Simulation summary

Formula & System & Theory & Remark & Forward intrinsic coercive field (maximum-slope estimate from the switching path) [MV/cm] & E$_{c}$ (intrinsic, max. path slope, backward) [MV/cm] \\
\hline
magnesium- and titanium-codoped wurtzite AlN, with 16.7% and 16.7% of cation sites occupied, respectively & uniform switching path through layered-hexagonal, (0001) film, ε$_{biax}$ = -1%, one quasirandom Al$_{32}$Mg$_{8}$Ti$_{8}$N$_{48}$ cell & DFT-LDA & the same calculation in r2SCAN+rVV10 missed its lab check; real films switch at far lower fields & 27.4 & 26.8 \\
polar orthorhombic (Pca21) Hf0.5Zr0.5O2 with uncompensated vacancies on 3.12% of the O sites & (001) film at -2% biaxial strain, one quasi-random Hf16Zr16O62 cell, uniform polarization reversal with oxygen crossing the cation planes, through Pbcm & DFT (PBEsol) & the same calculation in r2SCAN+rVV10 missed its lab check; real films switch at far lower fields & 18.3 & 18.0 \\
zinc- and titanium-codoped wurtzite GaN, with 8.33% and 8.33% of cation sites occupied, respectively & uniform switching path through layered-hexagonal, (0001) film, ε$_{biax}$ = 0%, one quasirandom Ga$_{40}$Zn$_{4}$Ti$_{4}$N$_{48}$ cell & DFT (PBEsol) & the same calculation in r2SCAN+rVV10 missed its lab check; real films switch at far lower fields & 35.4 & 34.8 \\
polar orthorhombic (Pca21) ZrO$_{2}$ with Zn on 3.12% of the cation sites and compensating vacancies on 1.56% of the O sites & (111) film with ε$_{xx}$ = ε$_{yy}$ = +2% in the film plane, one Zr$_{31}$ZnO$_{63}$ SQS supercell, homogeneous reversal via space group Pbcm, O atoms traversing the cation planes & DFT (PBEsol) & the same calculation in r2SCAN+rVV10 missed its lab check; real films switch at far lower fields & 14.7 & 14.0 \\
polar orthorhombic (Pca21) Hf0.75Zr0.25O2 with Ti on 3.12% of the cation sites & stress-free, one quasi-random Hf23Zr8TiO64 cell, uniform polarization reversal through the tetragonal structure & DFT-LDA & the same calculation in r2SCAN+rVV10 missed its lab check; real films switch at far lower fields & 15.9 & 15.8 \\
polar orthorhombic (Pca21) Hf$_{0.5}$Zr$_{0.5}$O$_{2}$ with Be on 3.12% of the cation sites and compensating vacancies on 1.56% of the O sites & (001) film with ε$_{xx}$ = ε$_{yy}$ = +2% in the film plane, one Zr$_{16}$Hf$_{15}$BeO$_{63}$ SQS supercell, homogeneous reversal via space group Pbcm, O atoms traversing the cation planes & DFT-LDA & the same calculation in r2SCAN+rVV10 missed its lab check; real films switch at far lower fields & 14.3 & 13.9 \\